NiZr2Sb (P2_1/m, no. 11), 121Sb Mössbauer spectrum by r2SCAN → Sb Mössbauer shift δ (w.r.t. InSb) 2.24 mm/s, e²qQ for Sb 1.00 mm/s, main component Vzz of the EFG tensor at Sb -2.28 ×10²¹ V/m², quadrupole asymmetry parameter for antimony 0.85
C10H8N2O8 (P21/c) by r2SCAN+rVV10 → calculated smallest direct gap 2.12 eV